Simulation summary

tetragonal Gd2CuO4 (I4/mmm) / r²SCAN0 / formation energy -2.9 eV/atom